First-principles data

r2SCAN+U run on RbKUBr6 in P-31c finished: 4p-projected electron count per Rb site in the occupied bands = 6.0, band center ε_4p − E_VBM of occupied Rb states = -9.78 eV, 3p-projected electron count per K site in the occupied bands = 6.0, band center ε_3p − E_VBM of occupied K states = -12.42 eV, 6d-projected electron count per U site in the occupied bands = 2.2, 5f-projected electron count per U site in the occupied bands = 2.8
r2SCAN run on La₂Pt₆ZnP in Pmmn, no. 59 finished: interband ε_2 at 0.5 eV = 77, interband ε_2 at 0.75 eV = 54, interband ε_2 at 1 eV = 28, interband ε_2 at 1.25 eV = 21, interband ε_2 at 1.5 eV = 21, interband ε_2 at 2 eV = 19
r2SCAN run on Zn₂AsPO₇ in Cm, no. 8 finished: energy separation between the two highest valence bands = 0.45 eV
r2SCAN run on AgMg2InS4 in I-42m finished: energy separation between the two highest valence bands = 0.00 eV
r2SCAN+rVV10 run on Tl₃Ce₂NdS₆ in C2/m, no. 12 finished: effective electron mass at 5° to the a direction = 5.9 m_0, electron effective mass at 5° from the normal to the ab plane = 7.7 m_0, m_e* along b = 8.9 m_0
r2SCAN run on LaPd2Ge3 in I4/mmm finished: V/N = 19.8 A^3/atom
r2SCAN+rVV10 run on ordered GeSe₀.₅S₀.₅ in R3m, no. 160 finished: n-type DOS effective mass = 1.2 m_0, conduction band effective density of states N_c at 300 K = 3.5e+19 cm^-3, spacing of the two lowest CBs = 1.12 eV, hole mass = 0.48 m_0, hole DOS effective mass = 1.4 m_0, effective DOS N_v (T = 300 K) = 4.2e+19 cm^-3
r2SCAN shifted to the HSE06 gap run on Ca2AlTiSi2O9F in P1 finished: absorption threshold for vertical transitions at α = 1 μm⁻¹ = 5.30 eV, calculated energy difference ΔE (absorption onset minus band gap) = 0.06 eV, absorption threshold for vertical transitions at α = 10 μm⁻¹ = 5.59 eV, direct optical absorption coefficient α at λ = 589 nm = 0.00 per μm, ideal solar cell efficiency for a 0.5 μm thick absorber with direct absorption only = 0.0 %
r2SCAN run on NbFe4Al in F-43m finished: slope of ln(magnetic moment) vs. ln(volume) = 1.56, hydrostatic bulk modulus = 152 GPa
r2SCAN run on Cs₂BaOs₃O₁₂ in R-3m, no. 166 finished: Fermi-level DOS projected onto Ba 5d orbitals (per eV per Ba atom) = 0.022, Fermi-level DOS projected onto Os 5d orbitals (per eV per Os atom) = 0.39, Fermi-level DOS projected onto O 2p orbitals (per eV per O atom) = 0.083
r2SCAN+U+rVV10 shifted to the HSE06 gap run on KInVCl₆ in P-31c, no. 163 finished: real part of the refractive index at 589 nm with the electric field perpendicular to c = 1.81, n_c(589 nm) = 1.74
r2SCAN run on Tl₂Ni₃PtSe₆ in P-3m1, no. 164 finished: V/N = 22.5 A^3/atom
r2SCAN run on La₈NiSn₂ in C2/m, no. 12 finished: unscreened Drude plasma energy = 1.97 eV, unscreened plasma energy (minimum over polarisation directions) = 1.53 eV, lowest plasmon frequency = 11.37 eV, −Re(ε)/Im(ε) at a wavelength of 633 nm = 0.09, solar energy absorption of an opaque layer = 40 %, T_vis of a 10 nm film = 23 %
r2SCAN+U run on Cu₂FeO₄ in Pm, no. 6 finished: formation energy per atom = -0.96 eV/atom
r2SCAN run on LaMgCu₂Zn₂ in P-3m1, no. 164 finished: V_zz(Zn) = 4.38 ×10²¹ V/m², (V_xx − V_yy)/V_zz at the Zn site = 0.00, Zn NQCC (absolute value) = 12.9 MHz, highest ν_NQR(Zn) = 3.87 MHz
r2SCAN+rVV10 run on C₇H₇NO₆Zn in C2/c, no. 15 finished: hole effective mass at 13 degrees from the crystallographic c direction = 3.7 m_0, m*_h,b = 3.9 m_0, m_h at 13° to the (100) plane normal = 16 m_0